Calculated properties

crystal & space group & case & method & remark & result \\
\hline
KTlI2 & R-3m & at 8 GPa & DFT (PBEsol) & - & calculated smallest direct gap 2.916 eV \\
BeHgZn2Se4 & R3m & under uniaxial strain of +2% in the [0001] direction & DFT (r2SCAN) & - & lattice constant a 3.965 Å; lattice constant c 40.66 Å; density 5.905 g/cm³; mean distance to the nearest neighbour 2.412 Å; shortest distance from Be to its first shell of neighbours 2.236 Å; longest distance from Be to its first shell of neighbours 2.385 Å \\
Rh3Co & Pm-3m & - & DFT-LDA & - & net magnetic moment 0.00 μB/atom \\
C14H10 & P2_1 & under 6 GPa pressure & HSEsol & - & calculated smallest direct gap 3.041 eV \\
Ag2Zn5Al & I4/mmm & initial space group I4/mmm & SevenNet-0 (machine-learned potential) & without LO-TO splitting & highest zone-center phonon frequency 204 cm-1 \\
SrPbPCl & Pmm2 & - & evGW0@r2SCAN & - & onset of strong absorption (10 per μm) 2.769 eV; reflectance at 589 nm 20.43 %; refractive index at 589 nm 2.650; extinction coefficient at 589 nm 0.001; refractive index at 193 nm 1.446; extinction coefficient at 193 nm 1.724 \\
Mn2CoAuSb2 & P-4m2 & - & MACE-MPA-0 (machine-learned potential) & - & lowest optical phonon at the zone centre (negative if imaginary) 76.62 cm⁻¹ \\
SrPd2Si2 & P4/nmm & - & hybrid DFT (HSE06) & - & density of states within about 0.2 eV of the Fermi level 0.351 states/eV per atom \\
NaLuTe2 & R-3m & - & MACE-MPA-0 (machine-learned potential) & - & shear modulus (Hill average) 18.85 GPa; Young's modulus (Hill average) 46.50 GPa; elastic constant C11 62.74 GPa; elastic constant C12 15.79 GPa; elastic constant C13 14.81 GPa; elastic constant C33 47.61 GPa \\
HfPt2S2Se4 & P3m1 & under 1.5 GPa pressure & rMS-RPBEl & doubtful: the gap is so narrow that the bands may be crossed or inverted & calculated smallest direct gap 0.987 eV \\
SrCa3Ir2Ag2N2 & Fmmm & - & hybrid DFT (HSE06) & - & formation energy -0.52 eV/atom \\
K3SbO4 & P-43n & -4.5% biaxial strain in the (001) plane, other dimensions held & BLYP+D3 & - & mean electron effective mass 0.49 m_e \\
In4Al3As6Sb & R3m & - & DFT (PBEsol) & doubtful: the gap is so narrow that the bands may be crossed or inverted & calculated smallest direct gap 0.048 eV \\
LiPd2Sb & Fm-3m & lattice parameters set to YPd2Sb values & hybrid DFT (HSE06) & - & bulk modulus 30 GPa \\
ilmenite-type ZnGeO3 & - & biaxial ε_∥ = -0.75%, (11-20) plane & hybrid DFT (HSE06) & - & calculated band gap 4.42 eV \\
Co4P4Se3S & R3 & - & hybrid DFT (HSE06) & - & volume 14.0 Å³/atom \\
HfSnPtS6 & P-31c & - & hybrid DFT (HSE06) & - & calculated smallest direct gap 2.378 eV \\
Ga2O6BrCl & R3m & - & DFT (r2SCAN) & - & volume 16.8 Å³/atom \\
C14H12Ag2F6N4S4 & P-1 & - & rVV10 & - & mean electron effective mass 2.35 m_e \\
Cs2Rb2KCuSb2 & R-3m & biaxial ε_∥ = -1%, (10-10) plane & DFT (PBEsol) & - & volume 39.1 Å³/atom \\
KN3 & R-3m & - & DFT (PBEsol) & - & mean electron effective mass 1.09 m_e \\
Mn2NiO8 & P-3 & spins 120° spiral & rev-vdW-DF2 & - & net magnetic moment 0.00 μB/atom \\
AlB3As4 & R3m & uniaxial ε_[1-100] = +3%, ε_⊥ = 0 & hybrid DFT (HSE06) & - & mean distance to the nearest neighbour 2.116 Å; shortest distance from As to its first shell of neighbours 2.074 Å; longest distance from As to its first shell of neighbours 2.326 Å \\
CaLaCu2Si4 & Amm2 & - & HSE12 & - & calculated band gap 0.00 eV \\
NpCo2Si2 & I4/mmm & - & HSE12 & not the ground state & density of states within about 0.2 eV of the Fermi level 0.257 states/eV per atom; spin polarisation near the Fermi level 44.65 %; largest spin moment on one atom 3.179 μB \\
Hf2ZrS5Se & P3m1 & - & PET-OMAD-S+D3(BJ) (machine-learned potential) & - & shear modulus (Hill average) 33.18 GPa; Young's modulus (Hill average) 80.77 GPa; elastic constant C11 135.4 GPa; elastic constant C12 27.90 GPa; elastic constant C13 17.07 GPa; elastic constant C33 64.02 GPa \\
Cd4Hf3SnO12 & P-1 & under uniaxial strain of +1.5% in the [001] direction & DFT (r2SCAN) & - & volume 12.4 Å³/atom \\
W2Pt4Ni3 & C2/m & +2.4% uniaxial strain along [100], other dimensions held & DFT (PBEsol) & - & calculated band gap 0.00 eV \\
wurtzite InSb & - & under uniaxial strain of -1.2% in the [0001] direction & DFT (r2SCAN) & - & energy relative to the unstrained cell 1.287 meV/atom; uniaxial stress, positive in tension -0.978 GPa \\
GaAl3P3Bi & R3m & - & DFT (r2SCAN) & - & volume 23.0 Å³/atom \\
C4S6 & P21/c & - & rVV10 & - & mean electron effective mass 1.17 m_e \\
Mo4Co3Pt3 & P3m1 & lattice parameters set to Mo4Co3Ni3 values & DFT (r2SCAN) & - & density of states within about 0.2 eV of the Fermi level 0.767 states/eV per atom; spin polarisation near the Fermi level -21.66 %; largest spin moment on one atom 1.970 μB \\